Calculated properties

With r²SCAN+rVV10, we obtain for a P substitutional on O in Li5AuO4 in C2/m (1/16 substitution) a substitution energy of 5.42 eV.
Measurements on undoped Cu2ZnGeS4 (stannite, I-42m) find a band gap of 2.25 eV (300 K, direct). Calculations on a Se substitutional on Zn in stannite-type CZGeS (1/4 substitution) with DD-RSH-CAM yield a calculated largest Eg near the Fermi energy of 1.847 eV and a calculated gap between the highest occupied and lowest unoccupied levels of 1.847 eV.
Calculations on Li4Sr2AsPH2 in Amm2 with r2SCAN yield a B0 of 41 GPa.
With mBJ, we obtain for a neutral Lu vacancy in NaLuRuH6 in F-43m (36-atom cell) a total spin moment ms of the cell of 3 Bohr magnetons and a highest spin moment of any atom of 0.610 Bohr magnetons.
With r2SCAN, we obtain for FrAuSe in Cmcm a calculated electronic band gap of 1.92 eV.
With r²SCAN+rVV10, we obtain for an atomically thin sheet of PtPd2Te3Se3 in R3 (thickness of 3 layers) a N(E) within ~0.2 eV of EF of 0.371 states/eV per atom.
With r2SCAN, we obtain for a Cu substitutional on Zn in Mg2ZnSSe2 in Cmc2_1 (1/8 substitution) a total spin moment ms of the cell of 1 Bohr magnetons and a highest spin moment of any atom of 0.429 Bohr magnetons.
With PET-MAD-S 1.6 (machine-learned potential), we obtain for Ba2N2F in C2/c a Hill shear modulus of 11.87 GPa, a Hill-averaged Young's modulus of 31.17 GPa, a Poisson's ratio νH in the Hill approximation of 0.312, a longitudinal wave speed cL in a polycrystal of 2.949 km/s, a transverse sound velocity vt of the polycrystalline aggregate of 1.541 km/s and a Debye temperature (elastic) of 185.0 K.
With HSE06, we obtain for Ir5RhAl6 in Cmmm a N(E) within ~0.4 eV of EF of 0.185 states/eV per atom.
Calculations on the (010) face of HfZr4CN4 in Imm2 (film thickness 9.1 Å) with r²SCAN+SOC yield a N(E) within ~0.2 eV of EF of 0.309 states/eV per atom.
With mBEEF, we obtain for a neutral vacancy on the Cd sublattice in Cd2HgS2Te in Imm2 (30-site supercell, all Δμ = 0 relative to the elemental phases) (remark: doubtful: it includes the strain energy of another functional's geometry) a ΔEf of 3.18 eV.
With PBEsol, we obtain for GaAlAsSb in R3m a heat of formation of -0.21 eV atom⁻¹.
Calculations on W substituting for Ni in Co3Ni in P63/mmc (1 in 6) with HSE06 (remark: doubtful: the cells may be in different spin or electronic states, so their differences needn't come from the stated change) yield a N(E) within ~0.4 eV of EF of 0.324 states/eV per atom, a spin polarization near the Fermi level of -29.27 %, a total spin moment ms of the cell of 36.28 Bohr magnetons and a highest spin moment of any atom of 2.101 Bohr magnetons.
With MVS, we obtain for WMoSeTe3 in Pmn21 a calculated minimum direct band gap of 1.087 eV.
With PET-MAD-S 1.6 (machine-learned potential), we obtain for the (110) surface of W2PtPd3 in Pmm2 (9.0 Å film) a specific surface energy of 2.09 J m⁻².
With N12, we obtain for Cl substituting for O in PtCoO2 in R-3m (1 in 14) a N(E) within ~0.4 eV of EF of 0.433 states/eV per atom.